Simulation summary

| Formula | Method | Remark | ΔrE for separately adsorbed species [eV] |
|---|---|---|---|
| elementary step Mo(NH2)Cl3* + H* → Mo(NH2)Cl2* + HCl* on β-Mo2N(001) with mixed Mo/N termination | optB88-vdW//rev-vdW-DF2 | this method puts whole depositions too far uphill | 2.06 |